PET-MAD-S 1.6 (machine-learned potential) gives SrCa3Ir2Ag2N2 (Pmma, no. 51) a cell volume per atom of 20.5 Å³/atom.
DFT-HSE06 gives Ba2IrC6 (Fm-3m, no. 225) a theoretical bandgap of 0.00 eV.
DFT-HSE06 gives Li2ZnBr2I2 (P1, no. 1) (+2% uniaxial strain along [010], other dimensions held) a theoretical smallest direct gap of 4.542 eV, a strain energy of 0.724 meV per atom and a uniaxial stress σ (positive in tension) of 0.357 GPa.
rev-vdW-DF2 predicts that SnPt3S3Se5 (Pm) (+2% biaxial strain in the (001) plane, other dimensions held) has a mean density of states in a window of roughly ±0.4 eV centred on EF of 0.205 states/eV per atom, a strain energy of 10.11 meV per atom and an average in-plane stress (tensile positive) of 3.736 GPa.
DFT-r2SCAN predicts that Sr2GeO2Te2 (C2/m, no. 12) (at 1.5 GPa) has a cell volume per atom of 22.6 Å³/atom.
DFT-HSE06 predicts that NaLiPb2Cl6 (R3, no. 146) (on the lattice of NaLiSn2Cl6) has a conduction-band effective mass of 1.31 m₀.
DFT-PBEsol gives Ru4Ni5 (I4/mmm) (on the lattice of Ru4Ir5) a vt (polycrystal) of 2.851 km/s and a Debye temperature from elastic constants of 391.8 K.
DFT-HSE06 predicts that NaCuI6 (P-1) (on the lattice of NaAuI6) has a theoretical bandgap of 0.88 eV.